First-principles data

Compound	Space group	System	Functional	Remark	Result
YPdZnGe2	I-4m2	Cu substituting for Pd, 1 in 5	PET-MAD-S 1.6 (machine-learned potential)	-	substitution energy 0.9 eV
AuAlS$_{2}$	P2/c	(010) surface plane, 10.6 Å slab	PBEsol	-	surface energy 0.4 J/m2
Pd$_{3}$AuSn	C2/c	(001) surface plane, 9.2 Å slab	OFR2	-	density of states within about 0.2 eV of the Fermi level 0.483 states/eV per atom
HfZr$_{2}$S$_{6}$	R$\bar{3}$	-	HSE06+D3	-	lattice constant a 6.315 Å; lattice constant c 18.05 Å; density 4.423 g/cm³; mean distance to the nearest neighbour 2.538 Å; mean spacing of the layers 6.015 Å
MnPtNi$_{2}$N	P4/mmm	iron dopant on a manganese site, 1 out of 8	PBEsol	doubtful: it relaxed to a cell whose proportions differ from the given one's by over 8%	substitution energy 0.5 eV
Pd3In	Pm-3m	-	PBEsol	-	volume 16 Å³/atom
InAl5Sb6	Cm	-	HSE06	-	calculated widest gap near the Fermi level 1.425 eV; calculated gap between filled and empty levels 1.425 eV
Cu$_{2}$GeSeTe$_{2}$	Imm2	(100) surface plane, 6.4 Å slab	r2SCAN	-	surface energy 0.4 J/m2
ScPtIn$_{2}$	I4/mmm	(100) surface plane, 9.0 Å slab	LDA	-	work function 4.0 eV
CsBiSe2	R-3m	-	r2SCAN	-	calculated widest gap near the Fermi level 1.347 eV; calculated gap between filled and empty levels 1.347 eV
Ba$_{2}$MgO$_{3}$	C2/c	(001) surface plane, 6.2 Å slab	r²SCAN+D3(BJ)	-	surface energy 0.9 J/m2
Ba$_{2}$Pd$_{4}$ZnIn$_{3}$	C222	neutral palladium-on-indium antisite (4-fold site), vs. pure elements, 30 atoms/cell	r2SCAN	-	formation energy 0.5 eV
Mg$_{3}$SnSe$_{4}$	I$\bar{4}$2m	-	r2SCAN	-	lattice constant a 6.176 Å; lattice constant c 12.15 Å; density 3.637 g/cm³; mean distance to the nearest neighbour 2.621 Å; shortest distance between two atoms 2.574 Å
hexagonal Gd$_{2}$O$_{3}$	P$\bar{3}$m1	(11$\bar{2}$0) surface plane, 5.6 Å slab	PBEsol+SOC	-	surface energy 1.5 J/m2
Au$_{6}$In$_{3}$Sb$_{2}$	P2$_{1}$/c	(010) surface plane, 11.3 Å slab	LDA	-	calculated band gap 0.0 eV
Rh$_{3}$Si	I4/mcm	(101) surface plane, 8.6 Å slab	r2SCAN	-	work function 4.9 eV
Ca$_{2}$Pd$_{3}$AuSi$_{4}$	P$\bar{4}$m2	neutral vacancy on the palladium sublattice (site 3 of 3), 40-atom host supercell	r2SCAN	-	mean outward shift of the defect site's first shell of neighbours 0.050 Å; largest shift of a host atom 0.057 Å
InSiS3	P-31m	sheet, 2 layers	HSE12s	-	electron affinity 4.2 eV
KCu$_{3}$Se$_{2}$	C2/m	nickel dopant on a copper site (9-fold site), 1 out of 18	PBEsol	doubtful: the moment doesn't fit the electron count, so bands are partly filled on this k-mesh	net spin moment of the cell 0.676 μB; largest spin moment on one atom 0.301 μB
NbMo	Fd$\bar{3}$m	-	r²SCAN+rVV10	-	density of states within about 0.2 eV of the Fermi level 0.622 states/eV per atom; mean Fermi velocity 7.882 10⁵ m/s
RhPt$_{3}$	R$\bar{3}$m	(11$\bar{2}$0) surface plane, 5.5 Å slab	r2SCAN	-	mean distance to the nearest neighbour 2.628 Å; distance between the film's outermost nuclei 3.968 Å; shortest distance between two atoms 2.609 Å
tetragonal SrTiO$_{3}$	I4/mcm	lithium dopant on a titanium site, 1 out of 8	r2SCAN	-	lattice constant a 5.532 Å; lattice constant c 7.869 Å; mean distance from the doped site to its 6 nearest neighbours 2.049 Å; change in volume per atom 1.040 %
Si$_{2}$CGe	Pmm2	-	r²SCAN+SOC	-	density of states within about 0.4 eV of the Fermi level 0.088 states/eV per atom
Ca$_{2}$RhAgN	P4/mmm	-	PBEsol	-	elastic constant C33 335.4 GPa; elastic constant C44 33.71 GPa; Poisson's ratio (Hill average) 0.276; longitudinal speed of sound in a polycrystal 5.105 km/s; transverse speed of sound in a polycrystal 2.842 km/s; elastic Debye temperature 355.4 K